Calculated properties

crystal & case & functional & remark & result \\
\hline
amorphous Al$_2$O$_3$ surface with an OH density of 7.2 nm⁻² & reaction GeCl4 → GeCl3* + Cl*, 1.11 nm² surface unit cell, gas-phase pressure of 10 Pa & transition-state theory on ωB97M-V//r²SCAN+rVV10 & r2SCAN+rVV10 missed its lab check on sticking probabilities; a lower path may exist; a product has no bond to the surface, and might desorb; includes a surface proton's move; one patch of a glass that a learned potential made; the product can fall back, so it assumes a further step that takes 1 s; the saddle may be that of another motion; the slab has a lower form; with estimated vibrations & common logarithm of the net per-site reaction rate in s⁻¹ at 150 °C, competition from other reactions ignored -1.3; common logarithm of the net per-site reaction rate in s⁻¹ at 250 °C, competition from other reactions ignored -3.3; common logarithm of the net per-site reaction rate in s⁻¹ at 350 °C, competition from other reactions ignored -5.0; common logarithm of the net per-site reaction rate in s⁻¹ at 450 °C, competition from other reactions ignored -6.2 \\
adsorbate-free Cu$_2$O(111) & ordered monolayer of the carboxylic acid C13H26O2 (R-COOH → RCOO* + H*, R = dodecyl, H* on a surface anion), molecules packed at 4.84 per nm², 3 to a cell & rev-vdW-DF2 & a non-stoichiometric surface may be more stable; not every molecule is bonded to the surface; protons moved, so the layer isn't quite the equation's product; includes a rearrangement of the surface & number of gauche dihedrals in the tail chains 0 per cell; mean number of adsorbate–substrate bonds 0.67 per molecule; average O–Cu bond length (molecule–surface) 1.85 Å \\